| Compound | experimental value | Theory | Optical dielectric constant calculated with r2SCAN |
|---|---|---|---|
| B3 MgS | MgS (rock salt, Fm-3m): electronic permittivity = 5.1 | r2SCAN | 3.76 |